* BaCu₂As₂ [#123]: DFT (r2SCAN) Ba 5p PDOS per atom integrated over occupied states 6.0, band center ε_5p − EF of occupied Ba states -14.21 eV, Cu 3d PDOS per atom integrated over occupied states 9.7, band center ε_3d − EF of occupied Cu states -3.62 eV, As 4s PDOS per atom integrated over occupied states 1.8, band center ε_4s − EF of occupied As states -11.47 eV
* Y₈InAl₂ [#71]: DFT (r2SCAN) Al 3p PDOS per atom integrated over occupied states 2.5, band center ε_3p − EF of occupied Al states -1.66 eV
* palladium monotelluride (PdTe) [#166]: r2SCAN+rVV10 Pd 4d PDOS per atom integrated over occupied states 9.2, band center ε_4d − EF of occupied Pd states -3.28 eV, Te 5s PDOS per atom integrated over occupied states 1.8, band center ε_5s − EF of occupied Te states -11.56 eV, Te 5p PDOS per atom integrated over occupied states 4.1, band center ε_5p − EF of occupied Te states -3.34 eV
* Y₃S₂ [#167]: DFT (r2SCAN) Y 4d PDOS per atom integrated over occupied states 2.1, band center ε_4d − EF of occupied Y states -2.63 eV, S 3p PDOS per atom integrated over occupied states 4.6, band center ε_3p − EF of occupied S states -5.19 eV
* TiVRh6 [P4/mmm]: DFT (r2SCAN) Ti 3d PDOS per atom integrated over occupied states 2.7, band center ε_3d − EF of occupied Ti states -2.43 eV, V 3d PDOS per atom integrated over occupied states 3.7, band center ε_3d − EF of occupied V states -2.32 eV, Rh 4d PDOS per atom integrated over occupied states 8.2, band center ε_4d − EF of occupied Rh states -3.01 eV
* PdPt₁₅Zn₄ [#123]: DFT (r2SCAN) Pd 4d PDOS per atom integrated over occupied states 9.2, band center ε_4d − EF of occupied Pd states -2.87 eV, Pt 5d PDOS per atom integrated over occupied states 9.0, band center ε_5d − EF of occupied Pt states -3.36 eV, Zn 3d PDOS per atom integrated over occupied states 10, band center ε_3d − EF of occupied Zn states -7.17 eV
* LiZnI₃ [#2]: r2SCAN+rVV10 Zn 3d PDOS per atom integrated over occupied states 10, occupied Zn 3d band centre relative to the VBM -6.29 eV, I 5p PDOS per atom integrated over occupied states 5.6, occupied I 5p band centre relative to the VBM -1.55 eV
* PdPtCuGa [#47]: DFT (r2SCAN) Ga 4s PDOS per atom integrated over occupied states 1.2, band center ε_4s − EF of occupied Ga states -7.12 eV, Ga 4p PDOS per atom integrated over occupied states 2.2, band center ε_4p − EF of occupied Ga states -4.63 eV
* Nb₆InSb [#200]: DFT (r2SCAN) Sb 5s PDOS per atom integrated over occupied states 1.3, band center ε_5s − EF of occupied Sb states -10.57 eV, Sb 5p PDOS per atom integrated over occupied states 3.3, band center ε_5p − EF of occupied Sb states -4.13 eV
* CaAgScTe₃ [#12]: r2SCAN+rVV10 Te 5p PDOS per atom integrated over occupied states 4.9, occupied Te 5p band centre relative to the VBM -2.78 eV
* La₂TiVN₅ [#36]: DFT (r2SCAN) La 5d PDOS per atom integrated over occupied states 1.4, occupied La 5d band centre relative to the VBM -2.48 eV, La 4f PDOS per atom integrated over occupied states 0.2, occupied La 4f band centre relative to the VBM -1.56 eV, Ti 3d PDOS per atom integrated over occupied states 2.2, occupied Ti 3d band centre relative to the VBM -2.35 eV
* Tl₂SnTeS₅ [#36]: r2SCAN+rVV10 Tl 6s PDOS per atom integrated over occupied states 1.9, occupied Tl 6s band centre relative to the VBM -4.35 eV, Tl 6p PDOS per atom integrated over occupied states 1.0, Sn 5s PDOS per atom integrated over occupied states 1.2, occupied Sn 5s band centre relative to the VBM -9.06 eV, Sn 5p PDOS per atom integrated over occupied states 2.0